Task: estimate the PBEsol on r2SCAN geometries result for interstitial O (1.9 Å into the amorphous Al2O3 from the electrode's outer plane; nearest its centre are O at 0.0 Å, Al at 1.9 Å and Al at 1.9 Å) in a stack of amorphous Al2O3 between TiN(001) electrodes (remark: atoms' shifts narrowly missed their lab check; one small model of the interface; the stack has a lower, rebuilt form; includes a wider rearrangement of the stack).
Answer: initial-state Al 2p binding-energy shift caused by the defect (one atom 1.9 Å from the defect's centre, the lower in value of 2 sorts there) -0.53 eV, initial-state Al 2p binding-energy shift caused by the defect (one atom 1.9 Å from the defect's centre, the higher in value of 2 sorts there) -0.34 eV, initial-state Ti 2p binding-energy shift caused by the defect (one atom 2.0 Å from the defect's centre) 0.25 eV, initial-state O 1s binding-energy shift caused by the defect (one atom 2.5 Å from the defect's centre) -0.20 eV, initial-state O 1s binding-energy shift caused by the defect (one atom 2.6 Å from the defect's centre) -0.19 eV and initial-state N 1s binding-energy shift caused by the defect (mean over 2 atoms 2.7 Å from the defect's centre) -0.05 eV

Q: What does PBEsol on HSE06 geometries give for an O vacancy (charge 0; 5.3 Å into the amorphous Al2O3 from the interface at the C face (000-1) of 4H-SiC; nearest its centre are Al at 1.3 Å, Al at 1.9 Å and O at 2.3 Å) in a stack of Al2O3/4H-SiC(0001) (remark: atoms' shifts narrowly missed their lab check; one small model of the interface)?
A: The initial-state Al 2p binding-energy shift caused by the defect (one atom 1.3 Å from the defect's centre) is -0.27 eV, the initial-state Al 2p binding-energy shift caused by the defect (one atom 1.9 Å from the defect's centre) is -0.84 eV, the initial-state O 1s binding-energy shift caused by the defect (one atom 2.3 Å from the defect's centre) is 0.33 eV, the initial-state O 1s binding-energy shift caused by the defect (one atom 2.6 Å from the defect's centre) is 0.04 eV, the initial-state Al 2p binding-energy shift caused by the defect (one atom 2.6 Å from the defect's centre) is -0.19 eV and the initial-state O 1s binding-energy shift caused by the defect (one atom 2.7 Å from the defect's centre, the 3rd highest in value of 3 sorts there) is -0.23 eV.